Simulation summary

Within DFT-r2SCAN, BaMg2Au2Ga2 in R-3m, rhombohedral is found to have a shortest Au–Ga distance of 2.61 angstrom, a shortest Mg–Au distance of 2.81 angstrom and a shortest Ba–Ga distance of 3.54 angstrom.

TlPbUCl6 in P-31c was studied in r2SCAN+U, where its spacing between the uppermost valence band and the next one of like spin equals 0.00 eV and its energy offset to the valence-band maximum of the other spin channel equals 2.33 eV.

Within DFT-r2SCAN, Ni3AgO in Pm-3m, cubic is found to have a shortest Ni–O distance of 1.92 angstrom and a shortest Ni–Ag distance of 2.72 angstrom.

Within DFT-r2SCAN, La3Pd2Pt2Ge4 in Immm is found to have a 5d-projected electron count per Pt site in the occupied bands of 9.0, a mean energy of the filled platinum 5d states measured from the Fermi level of -3.79 eV, a 4s-projected electron count per Ge site in the occupied bands of 1.4, a mean energy of the filled germanium 4s states measured from the Fermi level of -8.89 eV, a 4p-projected electron count per Ge site in the occupied bands of 2.9 and a mean energy of the filled germanium 4p states measured from the Fermi level of -2.98 eV.

Within DFT-r2SCAN, Ti5VN6 in C2/m is found to have an elastic stiffness constant C46 of 27.2 GPa.

Within r2SCAN+rVV10, CaAgSn2Se4 in P2/m, monoclinic is found to have a small-sphere absorption in water over the 400–700 nm range of 7.0 μm²/μm³ and a small-sphere absorption in water over the 700–1350 nm range of 6.4 μm²/μm³.

Within r2SCAN+rVV10, RbGaHfBr6 in P-31c, trigonal is found to have an average volume of rubidium atoms by Bader partitioning of 29.3 Å3, an average volume of gallium atoms by Bader partitioning of 23.8 Å3, an average volume of hafnium atoms by Bader partitioning of 12.6 Å3 and an average volume of bromine atoms by Bader partitioning of 41.6 Å3.

Within DFT-r2SCAN, Sc2ZrIr3 in P4/mmm, tetragonal is found to have a wavelength at the reflectance minimum of 390 nm and a R_min at the reflectivity dip of 39 %.